We ran HSE06 on r²SCAN geometries on an In atom (bonded to 6 O; 3.69 Å from the defect) at interstitial H (charge -1; as H on metal; nearest metals In at 2.0 Å, In at 2.0 Å, In at 2.7 Å, In at 3.1 Å and In at 3.2 Å) in amorphous indium zinc oxide with an atomic In:Zn ratio of 5:1 (remark: such values missed their lab check, which had only other elements; a learned potential made the glass; usually not the lowest form at this charge; includes a lasting rearrangement of the glass; the sign means little, as η is near 1) and found that its ¹¹⁵In NMR quadrupolar coupling parameter C_Q is -126 MHz.
We ran LAK on r²SCAN geometries on an In atom (bonded to 6 O; 3.39 Å from the defect) at interstitial H (charge -1; as H on metal; nearest metals Zn at 1.7 Å, In at 1.8 Å, Zn at 3.0 Å, In at 3.2 Å and In at 3.3 Å) in amorphous indium zinc oxide with an atomic In:Zn ratio of 2:1 (remark: such values missed their lab check, which had only other elements; a learned potential made the glass; usually not the lowest form at this charge) and found that its ¹¹⁵In NMR quadrupolar coupling parameter C_Q is 275 MHz.
We ran r2SCAN on an In atom (bonded to 6 O; 3.34 Å from the defect) at interstitial H (charge +1; as a hydroxyl; nearest metals Zn at 2.5 Å, Zn at 2.6 Å, Ga at 2.7 Å, In at 2.7 Å and In at 2.9 Å) in amorphous InGaZnO_x (In/Ga/Zn molar ratio 2/2/1) (remark: such values missed their lab check, which had only other elements; a learned potential made the glass) and found that its ¹¹⁵In NMR quadrupolar coupling parameter C_Q is 116 MHz and its quadrupole asymmetry parameter η is 0.37.
When an In atom (bonded to 6 O; 2.37 Å from the defect) at an O vacancy holding two H (charge +2; as one H on metal and a hydroxyl; the missing O was bonded to 1 In and 3 Zn; nearest metals Zn at 1.8 Å, In at 2.0 Å, Zn at 2.4 Å, Zn at 2.4 Å and In at 3.6 Å) in amorphous InGaZnO_x (In/Ga/Zn molar ratio 5/1/6) is calculated with LAK on r²SCAN geometries (remark: such values missed their lab check, which had only other elements; a learned potential made the glass; includes a lasting rearrangement of the glass), the ¹¹⁵In NMR quadrupolar coupling parameter C_Q is 181 MHz.
We ran LAK on r²SCAN geometries on an In atom (bonded to 5 O; to 6 O without the defect; 2.52 Å from the defect) at an O vacancy holding two H (charge +2; as one H on metal and a hydroxyl; the missing O was bonded to 4 In; nearest metals In at 1.9 Å, In at 2.2 Å, In at 2.3 Å, In at 2.5 Å and In at 3.7 Å) in amorphous In2O3 (remark: such values missed their lab check, which had only other elements; a learned potential made the glass) and found that its ¹¹⁵In NMR quadrupolar coupling parameter C_Q is -278 MHz.
When an In atom (bonded to 6 O; 3.85 Å from the defect) at an O vacancy holding two H (charge 0; as two H on metals; the missing O was bonded to 3 In; nearest metals In at 2.1 Å, In at 2.1 Å, In at 2.1 Å, Ga at 3.2 Å and Zn at 3.7 Å) in amorphous InGaZnO_x (In/Ga/Zn molar ratio 1/2/1) is calculated with HSE06 on r²SCAN geometries (remark: such values missed their lab check, which had only other elements; a learned potential made the glass), the ¹¹⁵In NMR quadrupolar coupling parameter C_Q is -428 MHz.
We ran r2SCAN on an In atom (bonded to 6 O; 3.09 Å from the defect) at interstitial H (charge -1; as a hydroxyl; nearest metals In at 2.4 Å, In at 2.5 Å, In at 2.6 Å, Ga at 2.9 Å and In at 2.9 Å) in amorphous In-Ga oxide (In:Ga = 3:1) (remark: such values missed their lab check, which had only other elements; a learned potential made the glass; it may ionize in a larger cell; metals trap two of the electrons, and in HSE06 such forms are almost never as stable as charge +1) and found that its ¹¹⁵In NMR quadrupolar coupling parameter C_Q is -433 MHz and its quadrupole asymmetry parameter η is 0.47.
We ran r2SCAN on an In atom (bonded to 5 O; 3.73 Å from the defect) at an O vacancy holding one H (charge -1; as H on metal; the missing O was bonded to 3 In and 1 Ga; nearest metals Ga at 1.6 Å, In at 2.2 Å, In at 2.4 Å, In at 2.5 Å and Ga at 3.4 Å) in amorphous InGaZnO_x (In/Ga/Zn molar ratio 2/1/2) (remark: such values missed their lab check, which had only other elements; a learned potential made the glass; it may ionize in a larger cell; metals trap two of the electrons, and in HSE06 such forms are almost never as stable as charge +1; includes a lasting rearrangement of the glass) and found that its ¹¹⁵In NMR quadrupolar coupling parameter C_Q is 196 MHz and its quadrupole asymmetry parameter η is 0.72.
We ran LAK on r²SCAN geometries on an In atom (bonded to 6 O; 3.55 Å from the defect) at an O vacancy holding two H (charge 0; as two H on metals; the missing O was bonded to 1 In, 1 Ga and 1 Zn; nearest metals Ga at 2.0 Å, Zn at 2.2 Å, In at 2.2 Å, Ga at 3.0 Å and Zn at 3.7 Å) in InGaZnO4 in a low-density amorphous state at 4.75 g/cm³ (remark: such values missed their lab check, which had only other elements; a learned potential made the glass) and found that its ¹¹⁵In NMR quadrupolar coupling parameter C_Q is -186 MHz.
We ran r2SCAN on an In atom (bonded to 5 O; 3.18 Å from the defect) at interstitial H (charge +1; as a hydroxyl; nearest metals Zn at 2.3 Å, In at 2.6 Å, In at 2.7 Å, In at 2.9 Å and In at 2.9 Å) in amorphous In-Ga-Zn oxide (In:Ga:Zn = 2:1:1) (remark: such values missed their lab check, which had only other elements; a learned potential made the glass) and found that its ¹¹⁵In NMR quadrupolar coupling parameter C_Q is 208 MHz and its quadrupole asymmetry parameter η is 0.41.
We ran r2SCAN on an In atom (bonded to 6 O at 2.12 to 2.40 Å) in amorphous InGaZnO_x (In/Ga/Zn molar ratio 3/1/2) (pristine, quenched model 7) (remark: such values missed their lab check, which had only other elements; a learned potential made the glass) and found that its ¹¹⁵In NMR quadrupolar coupling parameter C_Q is 303 MHz and its quadrupole asymmetry parameter η is 0.42.
When an In atom (bonded to 5 O at 2.08 to 2.25 Å) in amorphous InGaZnO_x (In/Ga/Zn molar ratio 4/1/1) (pristine, quenched model 1) is calculated with r2SCAN (remark: such values missed their lab check, which had only other elements; a learned potential made the glass; the sign means little, as η is near 1), the ¹¹⁵In NMR quadrupolar coupling parameter C_Q is -87 MHz and the quadrupole asymmetry parameter η is 0.99.
When an In atom (bonded to 6 O; to 5 O without the defect; 2.75 Å from the defect) at interstitial H (charge -1; as a hydroxyl; nearest metals Zn at 2.5 Å, In at 2.7 Å, In at 2.7 Å, In at 2.9 Å and Ga at 3.1 Å) in amorphous InGaZnO_x (In/Ga/Zn molar ratio 4/2/3) is calculated with r2SCAN (remark: such values missed their lab check, which had only other elements; a learned potential made the glass; it may ionize in a larger cell; metals trap two of the electrons, and in HSE06 such forms are almost never as stable as charge +1), the ¹¹⁵In NMR quadrupolar coupling parameter C_Q is 195 MHz and the quadrupole asymmetry parameter η is 0.51.
When an In atom (bonded to 5 O; to 6 O without the defect; 2.56 Å from the defect) at an O vacancy holding two H (charge +2; as one H on metal and a hydroxyl; the missing O was bonded to 3 In and 1 Zn; nearest metals In at 2.1 Å, In at 2.1 Å, In at 2.6 Å, Zn at 2.7 Å and In at 3.6 Å) in amorphous InGaZnO_x (In/Ga/Zn molar ratio 5/1/3) is calculated with LAK on r²SCAN geometries (remark: such values missed their lab check, which had only other elements; a learned potential made the glass; includes a lasting rearrangement of the glass; the sign means little, as η is near 1), the ¹¹⁵In NMR quadrupolar coupling parameter C_Q is -157 MHz.
When an In atom (bonded to 6 O; to 5 O without the defect; 2.51 Å from the defect) at interstitial H (charge +1; as a hydroxyl; nearest metals In at 2.5 Å, In at 2.6 Å, In at 2.8 Å, In at 2.9 Å and In at 2.9 Å) in amorphous InGaZnO_x (In/Ga/Zn molar ratio 10/1/1) is calculated with r2SCAN (remark: such values missed their lab check, which had only other elements; a learned potential made the glass; the structure isn't a minimum in HSE06; includes a lasting rearrangement of the glass), the ¹¹⁵In NMR quadrupolar coupling parameter C_Q is -165 MHz and the quadrupole asymmetry parameter η is 0.82.
When an In atom (bonded to 5 O; to 6 O without the defect; 2.29 Å from the defect) at an O vacancy holding one H (charge -1; as H on metal; the missing O was bonded to 3 In and 1 Ga; nearest metals Ga at 1.6 Å, In at 1.7 Å, In at 2.3 Å, In at 2.5 Å and Ga at 3.7 Å) in amorphous InGaZnO_x (In/Ga/Zn molar ratio 3/2/1) is calculated with r2SCAN (remark: such values missed their lab check, which had only other elements; a learned potential made the glass; it may ionize in a larger cell; metals trap two of the electrons, and in HSE06 such forms are almost never as stable as charge +1), the ¹¹⁵In NMR quadrupolar coupling parameter C_Q is -210 MHz and the quadrupole asymmetry parameter η is 0.27.